First-principles data

PdBi$_{2}$ (space group Fm-3m, cubic), V$_{Bi}^{0}$, Pd-rich case, periodic cell with 24 atoms by PET-MAD-S 1.6 (machine-learned potential) => E$_{form}$ 0.5 eV
ReMoS$_{3}$Te (space group Pmn2$_{1}$, orthorhombic), 2D sheet, 2-layer by vdW-DF-cx (remark: doubtful: the differences between the cells may be largely numerical noise or rounding) => density of electronic states g(E) within roughly 0.2 eV on either side of the Fermi level 0.621 states/eV per atom
gamma-TiAl (space group P4/mmm), Cr substituting for Al, 1 in 16 by HSEsol => density of electronic states g(E) within roughly 0.4 eV on either side of the Fermi level 0.608 states/eV per atom
Mo$_{2}$Ti$_{2}$S$_{7}$Te (space group P3m1, trigonal), Mo$_{Ti}^{0}$ (6-fold site), cell size N$_{atoms}$ = 36 by r2SCAN+D3(BJ) => average outward displacement of the defect's nearest neighbors -0.019 angstrom, largest host-atom relaxation distance 0.031 angstrom
In4Al4P3As5 (space group Cm) by PBEsol => theoretical largest energy gap near the Fermi level 0.849 eV, theoretical E$_{gap}$ (HOMO-LUMO) 0.849 eV
Zn$_{2}$Ge$_{3}$O$_{8}$ (space group C2/m, monoclinic), (1 0 0) surface, 4.8-Å-thick slab by HISS => theoretical bandgap energy 5.7 eV
InHf$_{5}$ (space group P4/mmm, tetragonal), (1 1 0) surface, 4.4-Å-thick slab by PBEsol => work function φ 4.1 eV
InNi$_{2}$Te (space group Pbcm, orthorhombic), (1 0 0) surface, 7.9-Å-thick slab by LDA (remark: doubtful: it includes the strain energy of another functional's geometry) => surface energy per unit area 1.5 J/m2
NbTa$_{2}$TiC$_{4}$ (space group P4mm, tetragonal), (1 1 0) surface, 8.8-Å-thick slab by r2SCAN => surface energy per unit area 1.6 J/m2
CuAlTe$_{2}$ (copper aluminum ditelluride) (space group I-42d, tetragonal), Pt$_{Al}$, 1/10 substitution by r2SCAN (remark: doubtful) => ΔE$_{sub}$ 1.9 eV
Ag$_{4}$Au$_{7}$Pd (space group P-1, triclinic), V$_{Ag}^{0}$ (next to 3 Ag and 9 Au), cell size N$_{atoms}$ = 24 by SOGGA => density of electronic states g(E) within roughly 0.4 eV on either side of the Fermi level 0.306 states/eV per atom
chalcopyrite AgInS2 (space group I-42d), Rh substituting for Ag, 12.5% Rh by LDA (remark: doubtful: the moment doesn't fit the electron count, so bands are partly filled on this k-mesh) => net spin magnetic moment per cell 1.111 μ_B, largest atomic spin magnetic moment 0.647 μ_B